Simulation summary

r²SCAN+rVV10 gives the ordered Sb₂Te₂.₅Se₀.₅(010) surface (Cm) an E_surf of 0.50 J m-2. r²SCAN+rVV10 predicts that the Hf₃TaAl₂C₂(0001) surface (P3m1) has an E_surf of 2.27 J m-2. r²SCAN gives the InNbO₃(331) surface (Fd-3m) (remark: perhaps lowered by a distortion) an E_surf of 0.68 J m-2. r²SCAN+rVV10 predicts that the (110) surface of CuAlSnSe4 (I-4) has an E_surf of 0.69 J m-2. r²SCAN gives the CsLuCdTe₃(010) surface (Cmcm) (remark: may be polar) an E_surf of 0.54 J m-2. r²SCAN predicts that the ScB₃O₆(011) surface (Ibam) has an E_surf of 0.69 J m-2. r²SCAN predicts that the Pr₃Re₂O₉(010) surface (P-1) has an E_surf of 1.12 J m-2. r²SCAN gives the Ba₈Pt₇HfTe₈O₄₈(0001) surface (P312) (remark: may be polar) an E_surf of 1.76 J m-2. r²SCAN predicts that the TiBe₈Sn₇As₁₆(213) surface (I-4) (remark: may be polar) has an E_surf of 0.96 J m-2. RPBE gives the (11-21) surface of Pd2Au3In3 (P-62m) an E_surf of 0.50 J m-2. r²SCAN predicts that the Mg₄As₂S(301) surface (I-42d) has an E_surf of 0.58 J m-2. r²SCAN predicts that the SrMg₁₅Te₈S₈(10-1) surface (C2) has an E_surf of 0.61 J m-2. r²SCAN+rVV10 gives the Ag₄HgGe₂S₇(11-1) surface (Cc) (remark: may be polar) an E_surf of 0.46 J m-2. r²SCAN predicts that the KPbIO₆(11-24) surface (P312) has an E_surf of 0.56 J m-2. r²SCAN gives the delta-Y₂S₃(10-3) surface an E_surf of 0.59 J m-2. r²SCAN gives the Cu₃Mo₂O₉(102) surface (Pnma) (remark: may be polar) an E_surf of 0.40 J m-2. r²SCAN predicts that the ScTi₃N(100) surface (Pm-3m) has an E_surf of 1.56 J m-2. GGA-PBEsol predicts that the Pt₉Ag₁₇As(01-12) surface (R3m) has an E_surf of 1.39 J m-2. r²SCAN gives the ordered Hf₀.₇₅Ti₀.₂₅V₂(100) surface (Cm) an E_surf of 2.13 J m-2. r²SCAN gives the YWN₂(212) surface (Pnma) an E_surf of 1.95 J m-2. r²SCAN predicts that the Sr₁₆Rh₈Ta₇NbO₄₈(100) surface (I4/m) has an E_surf of 1.55 J m-2. r²SCAN+U gives the (011) surface of Sr15BeCo8Nb8O48 (P1) (no spin) an E_surf of 1.33 J m-2. r²SCAN gives the NaGaO₂(110) surface (Pna2₁) (remark: may be polar) an E_surf of 1.28 J m-2. r²SCAN gives the Zr₃Mn₂Ga₆(100) surface (Pmmn) an E_surf of 1.65 J m-2.